Computed values

AuBe (P213), (001) surface, 4.7 Å film
functional: DFT (LDA)
density of states within about 0.2 eV of the Fermi energy: 0.381 states/eV per atom

ZrSi2-type HfSi$_2$
functional: DFT-PBE
density of states within about 0.2 eV of the Fermi energy: 0.225 states/eV per atom

ordered Zr$_{0.5}$Ti$_{0.5}$Si (100) (#31), 7.5 Å thick
functional: DFT (LDA)
density of states within about 0.2 eV of the Fermi energy: 0.589 states/eV per atom

MoSi2-type Hf2Cu (I4/mmm), (110) surface, 4.4 Å film
functional: DFT-PBE
density of states within about 0.2 eV of the Fermi energy: 1.345 states/eV per atom